a free-standing (101) film of 8 cation layers cut from tetragonal (P42/nmc) Hf0.5Zr0.5O2 (indexed on a 3.6 × 3.6 × 5.2 Å cell, Hf and Zr in alternate planes, in-plane lattice relaxed, with areas as cut, bare) was studied in r2SCAN on r2SCAN+rVV10 geometries (remark: not checked against measurements), where its γ_surf (mean of both faces) equals 1.2 J m⁻², its ΔE vs. bulk monoclinic (P21/c) equals 324.0 meV per cation, its energy of the parent bulk crystal relative to the bulk monoclinic (P21/c) phase equals 114.1 meV per cation and its abs(E_vac(top face) − E_vac(bottom face)) equals 0.25 eV.

Within r2SCAN on r2SCAN+rVV10 geometries, a free-standing rutile (P42/mnm) SnO2(101) slab with 4 cation layers (without adsorbed species) (remark: not checked against measurements) is found to have a γ_surf (mean of both faces) of 1.7 J m⁻², an energy difference ΔE relative to the bulk tetragonal rutile (P42/mnm) phase of 728.5 meV per cation and an abs(E_vac(top face) − E_vac(bottom face)) of 0.00 eV.

the orthorhombic Si2 Zr1 (111) surface (Cmcm, orthorhombic) (outer planes as cut: Si2/Si/Zr/Zr at depths of 0.0/0.8/0.9/1.7 Å, axes: 3.7 × 14.8 × 3.7 Å) was studied in optB88-vdW//rev-vdW-DF2 (remark: not checked against measurements), where its γ_surf (at mid-range chemical potentials) equals 1.7 J m⁻².

a freestanding ZrO2 membrane with (-101) faces and 8 cation layers, derived from the monoclinic P21/c polymorph (H2O adsorbed on both faces, 4 per 35 Å² on each) was studied in r2SCAN on r2SCAN+rVV10 geometries (remark: the same calculation in r2SCAN+rVV10 missed its lab check), where its γ_surf (mean of both faces, relative to the crystal and free H2O at 0 K) equals -0.6 J m⁻² and its energy of adsorption on the initially bare film, per H2O (negative when energetically favoured) equals -1.125 eV.

Within r2SCAN on r2SCAN+rVV10 geometries, a free-standing (001) film of 6 cation layers cut from tetragonal (P42/nmc) HfO2 (indexed on a 3.6 × 3.6 × 5.2 Å cell, with 2 × (O added as a peroxide) on each face per 25 Å² cell) (remark: not checked against measurements; it may have no barrier to the lower form; only metastable) is found to have a γ_surf (mean of both faces, relative to the crystal and free O2 at 0 K) of 2.0 J m⁻², an excess energy over the bulk monoclinic (P21/c) polymorph and free O2 molecules at 0 K of 677.7 meV per cation, a ΔE per O added as peroxide (from bare film + O2, ΔE < 0 favourable) of 0.412 eV and an abs(E_vac(top face) − E_vac(bottom face)) of 1.54 eV.

Within HSE06 on r2SCAN+rVV10 geometries, a free-standing rutile (P42/mnm) TiO2(110) slab with 4 cation layers (2×1 lateral supercell (A = 38 Å²), top and bottom surfaces each carrying 1 H2O) (remark: the same calculation in r2SCAN+rVV10 missed its lab check) is found to have a γ_surf (mean of both faces, relative to the crystal and free H2O at 0 K) of 0.2 J m⁻² and an energy of adsorption on the initially bare film, per H2O (negative when energetically favoured) of -0.683 eV.

Within RPBE on rescaled PBEsol geometries, the cubic Ir (775) surface (Fm-3m, cubic) (stepped surface with (111) terraces, unreconstructed) (remark: not checked against measurements) is found to have a γ_surf of 2.2 J m⁻².

Within rev-vdW-DF2, the (111) surface of TiSi (Pnma) (outer planes as cut: Si/Ti/Ti/Si at depths of 0.0/0.3/0.5/0.8 Å, axes: 6.5 × 3.6 × 5.0 Å) (remark: not checked against measurements) is found to have a γ_surf of 2.5 J m⁻².

Within r2SCAN+rVV10, an unsupported 4-cation-layer slab model of the (0001) surface of α-Al2O3 (corundum, R-3c) (indices based on a 4.8 × 4.8 × 13.0 Å unit cell, bare surfaces) (remark: not checked against measurements) is found to have a γ_surf (mean of both faces) of 2.1 J m⁻², an energy relative to the bulk α (corundum, R-3c) phase of 655.2 meV per cation and an abs(E_vac(top face) − E_vac(bottom face)) of 0.00 eV.

Within r2SCAN+rVV10 on rescaled PBEsol geometries, the cubic N1 Ti1 (331) surface (Fm-3m, cubic) (N-terminated (111) vicinal, no reconstruction, lowest-energy step termination at mid-range μ in PBEsol, lowest CN = 3 (N), N step excess of −0.67 atoms per period over bulk and terrace contributions) (remark: not checked against measurements) is found to have a γ_surf (chemical potentials midway between the pure elements' limits) of 3.2 J m⁻².

Within r2SCAN+rVV10, a free-standing (0001) film of 6 cation layers cut from layered hexagonal (P63/mmc) ZnO (indexed on a 3.4 × 3.4 × 4.4 Å cell, bare) (remark: not checked against measurements) is found to have a γ_surf (mean of both faces) of 0.7 J m⁻², a total energy minus that of bulk wurtzite (B4, P63mc) of 262.2 meV per cation, an energy of the crystal that it was cut from relative to the bulk wurtzite (P63mc) phase of 106.9 meV per cation and an abs(E_vac(top face) − E_vac(bottom face)) of 0.02 eV.

Within rev-vdW-DF2, the orthorhombic Ni2 Si1 (101) surface (Pnma, orthorhombic) (outer planes as cut: Si/Ni/Ni/Ni at depths of 0.0/0.2/0.3/0.7 Å, axes: 5.0 × 3.7 × 7.0 Å) (remark: not checked against measurements) is found to have a γ_surf (at mid-range chemical potentials) of 2.1 J m⁻², a γ_surf (Si-poor limit) of 2.2 J m⁻² and a γ_surf (Si-rich limit) of 2.0 J m⁻².

Within rev-vdW-DF2, the orthorhombic Pt1 Si1 (101) surface (Pnma, orthorhombic) (outer planes as cut: Si/Pt2/Pt/Pt at depths of 0.0/0.2/1.7/1.8 Å, axes: 5.7 × 3.6 × 6.0 Å) (remark: not checked against measurements) is found to have a γ_surf (at mid-range chemical potentials) of 1.8 J m⁻², a γ_surf (Si-poor limit) of 1.6 J m⁻² and a γ_surf (Si-rich limit) of 1.9 J m⁻².

Within one-shot HSE06 on r2SCAN+rVV10 orbitals and geometries, a free-standing (110) film of 10 cation layers cut from rock salt (Fm-3m) GaN (bare) (remark: not checked against measurements; it may have no barrier to the lower form; only metastable) is found to have a γ_surf (mean of both faces) of 2.1 J m⁻² and a total energy minus that of bulk wurtzite (B4, P63mc) of 1297.2 meV per cation.

Within LDA on r2SCAN+rVV10 geometries, a free-standing (10-11) film of 8 cation layers cut from hexagonal (P-3m1) La2O3 (indices based on a 3.9 × 3.9 × 6.1 Å unit cell, bare surfaces) (remark: not checked against measurements) is found to have a γ_surf (mean of both faces) of 1.3 J m⁻², an energy relative to the bulk hexagonal (P-3m1) phase of 281.5 meV per cation and an abs(E_vac(top face) − E_vac(bottom face)) of 0.01 eV.

the hexagonal Al5 W1 (10-12) surface (P6_322, hexagonal) (outer planes as cut: AlW/Al2/Al2/Al2 at depths of 0.0/0.5/1.0/1.5 Å) was studied in optB88-vdW//rev-vdW-DF2 (remark: not checked against measurements), where its γ_surf (at mid-range chemical potentials) equals 2.0 J m⁻².